First-principles data

| formula | symmetry | system | method | remark | solution energy E_sol excluding zero-point energy [eV] | heat of solution with the ZPE correction calculated in r2SCAN [eV] |
|---|---|---|---|---|---|---|
| TaC (tantalum(IV) carbide) | Fm3̄m, no. 225 | Cl at a vacancy trap on the Ta sublattice, Cl next to 5 Ta and 9 C, host C displaced off the lattice sites, including the vacancy's formation, Cl taken from HCl with release of H2, removed Ta referred to the pure element | PBEsol on rescaled r2SCAN geometries | not checked against measurements | 7.95 | 7.96 |